Calculated properties

* O vacancy in low-density a-InGaZnO4 (density 5.24 g/cm³), 168-atom sample no. 4: HSE06 + transition-state theory with r²SCAN prefactors (remark: a learned potential made the glass; not checked against measurements) log₁₀(D / cm² s⁻¹) at 100 °C for E_F = E_CBM, including trapping at q = 0 -25.8, log₁₀(D / cm² s⁻¹) at 200 °C for E_F = E_CBM, including trapping at q = 0 -20.9, log₁₀(D / cm² s⁻¹) at 300 °C for E_F = E_CBM, including trapping at q = 0 -17.8, log₁₀(D / cm² s⁻¹) at 400 °C for E_F = E_CBM, including trapping at q = 0 -15.5
* an O vacancy in amorphous In-Zn oxide (In:Zn = 1:5), 150-atom sample no. 5: HISS + transition-state theory with r²SCAN prefactors (remark: a learned potential made the glass; not checked against measurements; the highest saddle's energy is only estimated) log₁₀(D / cm² s⁻¹) at 100 °C for E_F = E_CBM, including trapping at q = 0 -26.6, log₁₀(D / cm² s⁻¹) at 200 °C for E_F = E_CBM, including trapping at q = 0 -20.9, log₁₀(D / cm² s⁻¹) at 300 °C for E_F = E_CBM, including trapping at q = 0 -17.2, log₁₀(D / cm² s⁻¹) at 400 °C for E_F = E_CBM, including trapping at q = 0 -14.6